First-principles data

Formula & Case & Method & Remark & Zr 3d binding energy shift with respect to the pristine bulk [eV] \\
\hline
baddeleyite (zirconia) & C atom occupying an O lattice site, charge -2, on the O site with 4 Zr at 2.15 to 2.27 Å, atom: Zr with 6 O at 2.09 to 2.30 Å and 1 C at 2.12 Å, 2.1 Å from the defect & HSE06 ΔSCF on r2SCAN geometries & such values missed their lab check, which had only other elements & -1.60 \\